First-principles data

pseudomorphic copper on platinum (100)
functional: GGA-PBEsol
remark: the same calculation in r2SCAN+rVV10 missed its lab check on wetting
energy change per atom on transferring metal from its unstrained bulk to monolayer 1 (negative when it wets): -0.35 eV
formation energy per atom of monolayer 2 relative to the unstrained bulk metal: 0.06 eV
formation energy per atom of monolayer 3 relative to the unstrained bulk metal: 0.01 eV
γ(1 ML/substrate) − γ(bare substrate), with μ_metal = E_bulk: -0.74 J m⁻²
E_b(1 ML) = (E_slab + N E_atom − E_ML/slab)/N: 4.43 eV
E_buried − E_overlayer per film atom, for the first monolayer under the top substrate layer: 0.12 eV

pseudomorphic tantalum on rhenium (0001)
functional: GGA-PBEsol
remark: the same calculation in r2SCAN+rVV10 missed its lab check on wetting
energy change per atom on transferring metal from its unstrained bulk to monolayer 1 (negative when it wets): 0.15 eV
formation energy per atom of monolayer 2 relative to the unstrained bulk metal: 0.23 eV
formation energy per atom of monolayer 3 relative to the unstrained bulk metal: 0.28 eV
γ(1 ML/substrate) − γ(bare substrate), with μ_metal = E_bulk: 0.37 J m⁻²
E_b(1 ML) = (E_slab + N E_atom − E_ML/slab)/N: 8.78 eV
E_buried − E_overlayer per film atom, for the first monolayer under the top substrate layer: 0.25 eV

pseudomorphic Ti on bare TiC(100)
functional: rev-vdW-DF2
remark: the same calculation in r2SCAN+rVV10 missed its lab check on wetting
energy change per atom on transferring metal from its unstrained bulk to monolayer 1 (negative when it wets): 0.13 eV
formation energy per atom of monolayer 2 relative to the unstrained bulk metal: -0.34 eV
formation energy per atom of monolayer 3 relative to the unstrained bulk metal: 0.16 eV
γ(1 ML/substrate) − γ(bare substrate), with μ_metal = E_bulk: 0.22 J m⁻²
E_b(1 ML) = (E_slab + N E_atom − E_ML/slab)/N: 5.26 eV

pseudomorphic tungsten on iridium (100)
functional: r2SCAN+rVV10
remark: this method missed its lab check on wetting
energy change per atom on transferring metal from its unstrained bulk to monolayer 1 (negative when it wets): 0.27 eV
formation energy per atom of monolayer 2 relative to the unstrained bulk metal: 0.08 eV
formation energy per atom of monolayer 3 relative to the unstrained bulk metal: 0.51 eV
γ(1 ML/substrate) − γ(bare substrate), with μ_metal = E_bulk: 0.59 J m⁻²
E_b(1 ML) = (E_slab + N E_atom − E_ML/slab)/N: 8.08 eV
E_buried − E_overlayer per film atom, for the first monolayer under the top substrate layer: -1.10 eV

coherent epitaxial Pd layer on clean c-TaN(100)
functional: GGA-PBEsol
remark: the same calculation in r2SCAN+rVV10 missed its lab check on wetting; depends on the slab's thickness, as the crystal is unstable; includes a change of the substrate itself; a soft, vacancy-free slab, unlike the real crystal; the slab's layers can slide, which moves energies by 0.2 eV
energy change per atom on transferring metal from its unstrained bulk to monolayer 1 (negative when it wets): 0.33 eV
γ(1 ML/substrate) − γ(bare substrate), with μ_metal = E_bulk: 0.55 J m⁻²
E_b(1 ML) = (E_slab + N E_atom − E_ML/slab)/N: 4.11 eV

pseudomorphic Nb film on the bare TiC(100) surface
functional: RPBE
remark: the same calculation in r2SCAN+rVV10 missed its lab check on wetting
energy change per atom on transferring metal from its unstrained bulk to monolayer 1 (negative when it wets): 0.55 eV
formation energy per atom of monolayer 2 relative to the unstrained bulk metal: 0.25 eV
formation energy per atom of monolayer 3 relative to the unstrained bulk metal: 0.14 eV
γ(1 ML/substrate) − γ(bare substrate), with μ_metal = E_bulk: 0.94 J m⁻²
E_b(1 ML) = (E_slab + N E_atom − E_ML/slab)/N: 5.84 eV

pseudomorphic V on Mg(0001)
functional: GGA-PBEsol
remark: the same calculation in r2SCAN+rVV10 missed its lab check on wetting
energy change per atom on transferring metal from its unstrained bulk to monolayer 1 (negative when it wets): 2.13 eV
γ(1 ML/substrate) − γ(bare substrate), with μ_metal = E_bulk: 3.92 J m⁻²
E_buried − E_overlayer per film atom, for the first monolayer under the top substrate layer: -0.53 eV

pseudomorphic Rh on Ag(100)
functional: r2SCAN+rVV10
remark: this method missed its lab check on wetting
energy change per atom on transferring metal from its unstrained bulk to monolayer 1 (negative when it wets): 1.32 eV
formation energy per atom of monolayer 2 relative to the unstrained bulk metal: -0.12 eV
formation energy per atom of monolayer 3 relative to the unstrained bulk metal: 0.23 eV
γ(1 ML/substrate) − γ(bare substrate), with μ_metal = E_bulk: 2.54 J m⁻²
E_b(1 ML) = (E_slab + N E_atom − E_ML/slab)/N: 4.47 eV
E_buried − E_overlayer per film atom, for the first monolayer under the top substrate layer: -0.58 eV

pseudomorphic rhodium on iron (110)
functional: RPBE
remark: the same calculation in r2SCAN+rVV10 missed its lab check on wetting
energy change per atom on transferring metal from its unstrained bulk to monolayer 1 (negative when it wets): 0.06 eV
formation energy per atom of monolayer 2 relative to the unstrained bulk metal: 0.57 eV
formation energy per atom of monolayer 3 relative to the unstrained bulk metal: 0.46 eV
γ(1 ML/substrate) − γ(bare substrate), with μ_metal = E_bulk: 0.16 J m⁻²
E_b(1 ML) = (E_slab + N E_atom − E_ML/slab)/N: 4.93 eV

pseudomorphic ruthenium on zinc (0001)
functional: GGA-PBEsol
remark: the same calculation in r2SCAN+rVV10 missed its lab check on wetting
energy change per atom on transferring metal from its unstrained bulk to monolayer 1 (negative when it wets): 1.14 eV
formation energy per atom of monolayer 2 relative to the unstrained bulk metal: 0.04 eV
formation energy per atom of monolayer 3 relative to the unstrained bulk metal: -0.02 eV
γ(1 ML/substrate) − γ(bare substrate), with μ_metal = E_bulk: 3.14 J m⁻²
E_b(1 ML) = (E_slab + N E_atom − E_ML/slab)/N: 6.62 eV
E_buried − E_overlayer per film atom, for the first monolayer under the top substrate layer: -0.73 eV

pseudomorphic Al on Pd(100)
functional: RPBE
remark: the same calculation in r2SCAN+rVV10 missed its lab check on wetting; the program warned about an electronic state; the slab's magnetism may be an artefact
energy change per atom on transferring metal from its unstrained bulk to monolayer 1 (negative when it wets): -1.08 eV
formation energy per atom of monolayer 2 relative to the unstrained bulk metal: -0.23 eV
formation energy per atom of monolayer 3 relative to the unstrained bulk metal: -0.01 eV
γ(1 ML/substrate) − γ(bare substrate), with μ_metal = E_bulk: -2.18 J m⁻²
E_b(1 ML) = (E_slab + N E_atom − E_ML/slab)/N: 4.23 eV
E_buried − E_overlayer per film atom, for the first monolayer under the top substrate layer: -1.31 eV

pseudomorphic Ni on Rh(111)
functional: r2SCAN+rVV10
remark: this method missed its lab check on wetting; the slab's magnetism may be an artefact
energy change per atom on transferring metal from its unstrained bulk to monolayer 1 (negative when it wets): 0.11 eV
formation energy per atom of monolayer 2 relative to the unstrained bulk metal: 0.11 eV
formation energy per atom of monolayer 3 relative to the unstrained bulk metal: 0.21 eV
γ(1 ML/substrate) − γ(bare substrate), with μ_metal = E_bulk: 0.28 J m⁻²
E_b(1 ML) = (E_slab + N E_atom − E_ML/slab)/N: 4.74 eV
E_buried − E_overlayer per film atom, for the first monolayer under the top substrate layer: -0.13 eV